Crystal; Symmetry; Case; Method; Result
bismuth orthosilicate (Bi4Si3O12); I-43d, cubic; Ti_Bi, 1 out of 8; HSE06; "lattice constant a 10.28 Å; mean distance from the doped site to its 3 nearest neighbours 1.914 Å; change in volume per atom -2.299 %"
Ca2SnS4; Pbam; -; r²SCAN; "lattice constant a 7.079 Å; lattice constant b 11.45 Å; lattice constant c 3.948 Å"
CaFe2BiO6; R3, rhombohedral; Ru_Fe (site 2 of 2), 1 out of 8; r²SCAN; "lattice constant a 5.496 Å; lattice constant c 13.48 Å; mean distance from the doped site to its 6 nearest neighbours 1.952 Å; change in volume per atom 2.288 %"
fluorite-type PtIn2; -; Na_Pt, 1 out of 8; r²SCAN; "lattice constant a 6.477 Å; mean distance from the doped site to its 8 nearest neighbours 2.995 Å; change in volume per atom 3.459 %"
Fe2Co3Pt3; Pmmm, orthorhombic; Cu_Fe, 1 out of 8; r²SCAN; "lattice constant a 3.671 Å; lattice constant b 3.720 Å; lattice constant c 7.658 Å; mean distance from the doped site to its 12 nearest neighbours 2.643 Å; change in volume per atom -0.014 %"
ZrPdSi; Pnma, orthorhombic; Ge_Si, 1 out of 8; r²SCAN; "lattice constant a 6.653 Å; lattice constant b 3.899 Å; lattice constant c 7.634 Å; mean distance from the doped site to its 9 nearest neighbours 2.705 Å; change in volume per atom 0.551 %"
Li2SrAg2P2; R-3m, rhombohedral; -; r²SCAN; "lattice constant a 4.364 Å; lattice constant c 23.57 Å; density 4.859 g/cm³; mean distance to the nearest neighbour 2.637 Å; shortest distance between two atoms 2.538 Å"
SrBiCuS2Se; Cmcm; -; r²SCAN; "lattice constant a 4.041 Å; lattice constant b 13.28 Å; lattice constant c 10.76 Å; density 5.786 g/cm³; mean distance to the nearest neighbour 2.579 Å; mean distance from Se to its 2 nearest neighbours 2.544 Å"